Computed values

| Compound | Space group | Case | Method | Remark | Result |
|---|---|---|---|---|---|
| ScNaNb2O7 | C2 | - | HSE06 hybrid DFT | - | average bond length from Nb to its 4 closest atoms 1.863 Å |
| FeRb<sub>2</sub>Se<sub>2</sub>O<sub>6</sub> | R-3m | - | HSE06 hybrid DFT | - | calculated electronic gap between occupied and empty levels 3.808 eV; maximum local spin moment 3.645 μB |
| In<sub>2</sub>S<sub>2</sub>Te | I4<sub>1</sub>md | substitutional Cl on the S site, 1 in 12 | GGA-PBEsol | - | calculated largest gap near E<sub>F</sub> 1.047 eV; calculated electronic gap between occupied and empty levels 0.000 eV |
| W2N3 | - | O substituting for N (3-fold site) in a sheet, 1 in 21 | HISS | - | vacuum work function 7.9 eV |
| rock-salt PuTe(110) | - | 8.7 Å film | r2SCAN meta-GGA | doubtful: it includes the strain energy of another functional's geometry | specific surface energy 0.5 J/m^2 |
| Ag<sub>4</sub>NiSc<sub>5</sub>(110) | P4/mmm | 6.9 Å film | DFT-LDA | - | vacuum work function 3.2 eV |
| AuNb(100) | Cmme | 7.2 Å film | r2SCAN meta-GGA | - | specific surface energy 1.8 J/m^2 |
| Mo<sub>3</sub>Nb<sub>2</sub>Hf | P4/mmm | - | r2SCAN meta-GGA | - | a-axis length 3.236 Å; c lattice constant 9.824 Å |